The band of the symmetric N-H stretch of weakly hydrogen-bonded NH2 bonded to Si (2 modes per cell) at the reacting site after the step N-H* + Hf(MeCp)2Me(OMe) → N-Hf(MeCp)2(OMe)* + CH4 on β-Si3N4(0001) (NH2: 6.0 nm⁻², NH: 6.0 nm⁻²) (1.5 nm² cell) was studied in rev-vdW-DF2 (remark: the product may have lower forms), where its mean length of the stretching bonds equals 1.022 Å. Within rev-vdW-DF2, the band of the C-C stretch of CH bonded to two C (the 2nd highest in wavenumber of 3 such; one mode per cell) at the reacting site after the step OH* + aniline → NHPh* + H2O on hydroxylated (-111) surface of monoclinic HfO2 with 2.3 terminal OH/nm² and 2.3 bridging OH/nm² (1.3 nm² cell) (remark: the product may have lower forms) is found to have a mean length of the stretching bonds of 1.402 Å. Within PBEsol, the band of the antisymmetric Ge-H stretch of GeH3 bonded to Ge (2 modes per cell) at the reacting site after the step GeH4(g) → GeH3* + H* (at the two atoms of one dimer (bare Ge and bare Ge)) on otherwise H-covered Si(001)-2×1 (2.4 nm² cell) (remark: the product may have lower forms) is found to have a mean length of the stretching bonds of 1.536 Å. Within PBEsol, the band of the O-H stretch of hydrogen-bonded OH bonded to Si (one mode per cell) at the reacting site after the step O-H* + HfCl4 → O-HfCl3* + HCl on amorphous SiO2 with a surface OH density of 4.1 nm⁻² (1.5 nm² cell) (remark: one small patch, and a learned potential made the glass; the product may have lower forms) is found to have a mean length of the stretching bonds of 0.992 Å. The band of the O-H stretch of hydrogen-bonded OH bonded to Ge (one mode per cell) at the reacting site after the step O-H* + Hf(NEtMe)4 → O-Hf(NEtMe)3* + HNEtMe on OH/H-terminated Ge(100)-(2×1) (one of each per dimer, all OH on the same side of the dimer row) (1.3 nm² cell) was studied in PBEsol (remark: the product may have lower forms), where its mean length of the stretching bonds equals 1.011 Å. Within PBEsol, the band of the C-C stretch of CH bonded to two C and Ru (the 2nd highest in wavenumber of 4 such; one mode per cell) at the reacting site after the step aniline → NHPh* + H* (aniline dissociates at a bond to H) on bare Ru(0001) surface (1.0 nm² cell) (remark: the product may have lower forms) is found to have a mean length of the stretching bonds of 1.448 Å. The band of the N-H stretch of weakly hydrogen-bonded NH bonded to three Al (6 modes per cell) on AlN(10-10) surface with each top-layer Al capped by one OH and each top-layer N by one H (0.9 nm² cell) was studied in PBEsol, where its mean length of the stretching bonds equals 1.041 Å. Within r²SCAN+rVV10, the band of the antisymmetric C-H stretch of CH3 bonded to N (the lower in wavenumber of 2 such; 9 modes per cell) at the reacting site after the step Si-H* + Hf(NMe2)4 → Si-Hf(NMe2)3* + HNMe2 on H-terminated Si0.5Ge0.5(100)-(2×1) (one H per dimer atom) (1.2 nm² cell) (remark: one random arrangement of the alloy; the product may have lower forms) is found to have a mean length of the stretching bonds of 1.101 Å and a Cartesian force constant between the bond's two atoms (along the bond) of 27.5 eV/Å². Within rev-vdW-DF2, the band of the O-H stretch of hydrogen-bonded OH bonded to two Al (the 4th highest in wavenumber of 4 such; one mode per cell) at the reacting site before the step O-H* + O-MoF5* → (O)2MoF4* + HF (earlier: MoF6 binds at O-H and loses F as HF) on hydroxylated α-Al2O3(0001) with a bridging OH density of 15.3 nm⁻² (1.4 nm² cell) is found to have a mean length of the stretching bonds of 0.985 Å.